First-principles data

bare Pt(111) surface, reaction Hf(NMe2)4 → Hf(NMe2)3* + NMe2* (Hf(NMe2)4 = tetrakis(dimethylamido)hafnium) at a full inhibitor layer of butanethiol (bound by BuSH → C4H9S* + ½ H2; 5.4 per nm²), less one molecule per cell,, 1.67 nm² cell | optB88-vdW//r2SCAN+rVV10 (remark: not checked against measurements; a surface atom is drawn up, over an unknown barrier; an unconfirmed saddle; the inhibitors move aside, over an unknown barrier) | energy of the transition state with respect to the separated reactants: 1.62 eV | surface reaction barrier starting from the adsorbed state: 2.79 eV | shift of the transition-state energy by the inhibitor, inhibited less uninhibited surface, each at its best site: 4.28 eV
methylated amorphous SiO2 (a model of SiOCH), with 2.8 Si-CH3 and 1.4 OH per nm², reaction [C5H7O2]* + MoO2Cl2 → Cl* + [C5H7O2]MoO2Cl* at a full inhibitor layer of acetylacetone (enol) (bound by Hacac + OH* → C5H7O2* + H2O; 0.7 per nm²), 1.45 nm² cell | optB88-vdW//r2SCAN+rVV10 (remark: not checked against measurements; from a constrained structure, not a true saddle; one patch of a glass that a learned potential made; the slab may have a lower form) | energy of the transition state with respect to the separated reactants: 1.50 eV | surface reaction barrier starting from the adsorbed state: 2.12 eV
a-Al2O3 (7.2 OH/nm²), reaction O-H* + MoO2Cl2 → O-MoO2Cl* + HCl at a full inhibitor layer of chlorotrimethylsilane (bound by SiMe3Cl + H* → SiC3H9* + HCl; 2.7 per nm²), less one molecule per cell,, 1.11 nm² cell | r2SCAN+rVV10 (remark: not checked against measurements; one patch of a glass that a learned potential made; the slab has a lower form) | energy of the transition state with respect to the separated reactants: -0.10 eV | surface reaction barrier starting from the adsorbed state: 1.09 eV | final-state energy with products adsorbed, relative to reactants at infinite separation: -0.66 eV | energy of the separated products relative to the separated reactants: -0.27 eV
bare Cu(111), reaction Ru(EtCp)2 → Ru(EtCp)* + EtCp* (Ru(EtCp)2 = bis(ethylcyclopentadienyl)ruthenium) at a full inhibitor layer of benzotriazole (bound by benzotriazole → C6H4N3* + ½ H2; 4.7 per nm²), 1.48 nm² cell | rev-vdW-DF2//r2SCAN+rVV10 (remark: not checked against measurements; a surface atom is drawn up, over an unknown barrier; from a constrained structure, not a true saddle) | energy of the transition state with respect to the separated reactants: 3.86 eV | surface reaction barrier starting from the adsorbed state: 4.39 eV | shift of the transition-state energy by the inhibitor, inhibited less uninhibited surface, each at its best site: 3.76 eV
hydroxylated m-ZrO2(-111) with 4.5 bridging OH/nm², reaction O-H* + HfCl4 → O-HfCl3* + HCl at a full inhibitor layer of acetylacetone (enol) (bound by Hacac + OH* → C5H7O2* + H2O; 3.0 per nm²), less one molecule per cell,, 1.33 nm² cell | ωB97M-V//r2SCAN+rVV10 (remark: not checked against measurements; a lower path may exist; the reference layer relaxed to a lower form; the top may be a constrained point on the way into the layer) | energy of the transition state with respect to the separated reactants: -1.30 eV | shift of the transition-state energy by the inhibitor, inhibited less uninhibited surface, each at its best site: 1.11 eV
bare TiN(100), reaction Mo(PhEt)2 → C16H19Mo* + H* (by C-H scission, on the surface's metal atoms; Mo(PhEt)2 = bis(ethylbenzene)molybdenum) at a full inhibitor layer of bis(dimethylamino)dimethylsilane (bound by SiMe2(NMe2)2 → SiC4H12N* + C2H6N*; 1.1 per nm²), 1.78 nm² cell | rev-vdW-DF2//r2SCAN+rVV10 (remark: not checked against measurements; a structure isn't fully relaxed) | energy of the transition state with respect to the separated reactants: 1.30 eV | shift of the transition-state energy by the inhibitor, inhibited less uninhibited surface, each at its best site: 1.11 eV | final-state energy with products adsorbed, relative to reactants at infinite separation: 1.21 eV
SrTiO3 (amorphous), reaction Sr-O + H2O → Sr-OH + H-O of one molecule with one Sr-O bond, at one 2.41 Å bond picked for a low product, with the attacked Sr bonded to 7 O, and the leaving O to 1 Ti and 3 Sr at angles of 98°, 112° and 116° to the bond | r2SCAN on r2SCAN+rVV10 geometries (remark: barely checked against measurements; a learned potential made the glass; other bonds change too; probably about 0.2 eV too low, to judge by coupled cluster on molecules; the search is unsure in glasses with a metal; the attacked bond doesn't fully break) | barrier height ΔE‡ relative to the infinitely separated molecule and glass: -0.41 eV | E_act with respect to the molecule's most favorable state next to the bond: 0.58 eV
bare Co(0001) surface, reaction Ru(tmm)(CO)3 → Ru(tmm)(CO)2* + CO* (Ru(tmm)(CO)3 = tricarbonyl(trimethylenemethane)ruthenium) at a full inhibitor layer of acetylacetone (enol) (bound by Hacac → C5H7O2* + ½ H2; 2.7 per nm²), 1.47 nm² cell | rev-vdW-DF2//r2SCAN+rVV10 (remark: not checked against measurements; from a constrained structure, not a true saddle; the inhibitors move aside, over an unknown barrier) | energy of the transition state with respect to the separated reactants: 1.48 eV | surface reaction barrier starting from the adsorbed state: 1.92 eV | shift of the transition-state energy by the inhibitor, inhibited less uninhibited surface, each at its best site: 3.89 eV
bare W(110) surface, reaction Hf(NMe2)4 → C8H23HfN4* + H* (by C-H scission; Hf(NMe2)4 = tetrakis(dimethylamido)hafnium) at a full inhibitor layer of butanal (bound by butanal → C4H7O* + ½ H2; 4.0 per nm²), less one molecule per cell,, 1.48 nm² cell | r2SCAN+rVV10 (remark: not checked against measurements) | energy of the transition state with respect to the separated reactants: -0.45 eV | surface reaction barrier starting from the adsorbed state: 0.73 eV | shift of the transition-state energy by the inhibitor, inhibited less uninhibited surface, each at its best site: 3.17 eV | final-state energy with products adsorbed, relative to reactants at infinite separation: -1.46 eV
bare Mo(110), reaction MoOF4 → MoOF3* + F* at a full inhibitor layer of butanethiol (bound by BuSH → C4H9S* + ½ H2; 5.9 per nm²), 1.54 nm² cell | optB88-vdW//r2SCAN+rVV10 (remark: not checked against measurements; from a constrained structure, not a true saddle; its electronic state is in doubt; the inhibitors move aside, over an unknown barrier; the top may be a constrained point on the way into the layer) | energy of the transition state with respect to the separated reactants: 0.54 eV
Si(110)-Cl surface, reaction SiH2(g) + Cl* → SiH2Cl* (insertion in a surface bond) at a surface Si atom, 1.25 nm² cell | HSE06-D3(BJ)//r2SCAN+rVV10 with a CCSD(T) cluster correction (remark: not checked against measurements; a structure isn't fully relaxed; includes the strain of a crowded layer) | E_TS − E(separated reactants): 0.11 eV
disordered RuO2/Ru(0001) with 3.8 OH nm⁻², a stand-in for ruthenium's native oxide, reaction SiMe3(NMe2) → C5H14NSi* + H* (by C-H scission; SiMe3(NMe2) = (dimethylamino)trimethylsilane), 1.57 nm² cell | rev-vdW-DF2//r2SCAN+rVV10 (remark: r2SCAN+rVV10 missed its lab check on barriers; its electronic state is in doubt; one patch of a glass that a learned potential made) | energy of the transition state with respect to the separated reactants: -0.15 eV
amorphous Si3N4, surface groups: 4.3 NH2/nm² + 4.3 NH/nm², reaction N-H* + MoCl5 → N-MoCl4* + HCl at a full inhibitor layer of dichlorodimethylsilane (bound by SiMe2Cl2 + H* → SiC2H6Cl* + HCl; 2.6 per nm²), less one molecule per cell,, 1.16 nm² cell | HSE06-D3(BJ)//r2SCAN+rVV10 (remark: not checked against measurements; its edge-sharing tetrahedra may be unusually reactive; one patch of a glass that a learned potential made; the slab has a lower form) | energy of the transition state with respect to the separated reactants: -0.27 eV | surface reaction barrier starting from the adsorbed state: 1.12 eV | shift of the transition-state energy by the inhibitor, inhibited less uninhibited surface, each at its best site: 1.00 eV | final-state energy with products adsorbed, relative to reactants at infinite separation: -1.41 eV | energy of the separated products relative to the separated reactants: -1.06 eV
bare Ru(0001) surface, reaction [C5HF6O2]* + Ru(EtCp)2 → EtCp* + [C5HF6O2]Ru(EtCp)* (Ru(EtCp)2 = bis(ethylcyclopentadienyl)ruthenium) at a full inhibitor layer of hexafluoroacetylacetone (enol) (bound by Hhfac → C5HO2F6* + ½ H2; 2.5 per nm²), 1.57 nm² cell | optB88-vdW//r2SCAN+rVV10 (remark: not checked against measurements; from a constrained structure, not a true saddle; its electronic state is in doubt) | energy of the transition state with respect to the separated reactants: 5.26 eV | surface reaction barrier starting from the adsorbed state: 6.18 eV
amorphous SiCN:H dielectric whose H atomic fraction is 39% (represented by Si36N22C28H54), reaction Si-N + CH3OH → Si-OCH3 + H-N of one molecule with one Si-N bond, at one 1.76 Å bond picked as typical, with the attacked Si bonded to 4 N, and the leaving N to 1 H and 2 Si at angles of 112° and 113° to the bond | r2SCAN on r2SCAN+rVV10 geometries (remark: barely checked against measurements; the glass is a bond-switching model; probably about 0.2 eV too low, to judge by coupled cluster on molecules; the highest of 2 saddles) | barrier height ΔE‡ relative to the infinitely separated molecule and glass: 2.69 eV | E_act with respect to the molecule's most favorable state next to the bond: 3.01 eV
amorphous hydrogenated silicon carbide (a-SiC:H) containing 42 at.% hydrogen (Si40C44H60 model), reaction Si-Si + H2O → Si-OH + H-Si of one molecule with one Si-Si bond, at one 2.4 Å bond picked as typical, with the attacked Si bonded to 1 H, 1 C and 2 Si, and the leaving Si to 3 C and 1 Si at angles of 89°, 111° and 119° to the bond | rev-vdW-DF2 on r2SCAN+rVV10 geometries (remark: barely checked against measurements; the glass is a bond-switching model; probably about 0.2 eV too low, to judge by coupled cluster on molecules) | barrier height ΔE‡ relative to the infinitely separated molecule and glass: 2.78 eV | E_act with respect to the molecule's most favorable state next to the bond: 3.21 eV
a-HfO2 (6.7 OH/nm²), reaction O-H* + HfCpCl3 → O-HfCl3* + CpH (HfCpCl3 = trichloro(cyclopentadienyl)hafnium) at a full inhibitor layer of bis(dimethylamino)dimethylsilane (bound by SiMe2(NMe2)2 + H* → SiC4H12N* + C2H7N; 1.7 per nm²), 1.19 nm² cell | ωB97M-V//r2SCAN+rVV10 (remark: not checked against measurements; one patch of a glass that a learned potential made) | energy of the transition state with respect to the separated reactants: 0.67 eV | surface reaction barrier starting from the adsorbed state: 1.32 eV | shift of the transition-state energy by the inhibitor, inhibited less uninhibited surface, each at its best site: 1.80 eV | final-state energy with products adsorbed, relative to reactants at infinite separation: -1.04 eV | energy of the separated products relative to the separated reactants: -0.24 eV
porous organosilicate glass (SiCOH) with two methyl groups to three Si (modelled as Si27C18O45H54), reaction Si-O + HCl → Si-Cl + H-O of one molecule with one Si-O bond, mean over 3 typical bonds | r2SCAN on r2SCAN+rVV10 geometries (remark: barely checked against measurements; the glass is a bond-switching model; probably about 0.2 eV too low, to judge by coupled cluster on molecules) | barrier height ΔE‡ relative to the infinitely separated molecule and glass: 1.40 eV | E_act with respect to the molecule's most favorable state next to the bond: 1.64 eV
Cl-terminated Ge(100)-(2×1), one Cl per dimer atom, etch step (*Ge)GeCl3 + Cl(g) → *Ge• + GeCl4(g) (Cl• breaking the last Ge-Ge back bond; once the site has reacted with 2 Cl2), 1.28 nm² cell | rev-vdW-DF2//r2SCAN+rVV10 (remark: r2SCAN+rVV10 missed its lab check on barriers; includes the strain of a crowded layer; semilocal DFT tends to lower or remove radicals' barriers; without the halogen atom's spin-orbit coupling) | E_TS − E_separated reactants: -0.23 eV
bare C54-TiSi2(001), reaction [C2H6N]* + Ru(tmm)(CO)3 → [C2H6N]Ru(tmm)(CO)2* + CO (Ru(tmm)(CO)3 = tricarbonyl(trimethylenemethane)ruthenium) at a full inhibitor layer of bis(dimethylamino)dimethylsilane (bound by SiMe2(NMe2)2 → SiC4H12N* + C2H6N*; 1.3 per nm²), 1.57 nm² cell | rev-vdW-DF2//r2SCAN+rVV10 (remark: not checked against measurements; a higher saddle may lie on the way; from a constrained structure, not a true saddle; the constraint may raise the top; the slab has a lower form; the true top may be higher) | energy of the transition state with respect to the separated reactants: 2.52 eV | surface reaction barrier starting from the adsorbed state: 3.43 eV
Si4O5N2 (amorphous), reaction Si-N + NH3 → Si-NH2 + H-N of one molecule with one Si-N bond, at one 1.76 Å bond picked as typical, with the attacked Si bonded to 3 O and 1 N, and the leaving N to 3 Si at angles of 111° and 119° to the bond | PBE0-D3(BJ) on r2SCAN+rVV10 geometries (remark: barely checked against measurements; a learned potential made the glass; probably about 0.2 eV too low, to judge by coupled cluster on molecules; a higher saddle may lie on the way) | barrier height ΔE‡ relative to the infinitely separated molecule and glass: 2.49 eV | E_act with respect to the molecule's most favorable state next to the bond: 2.53 eV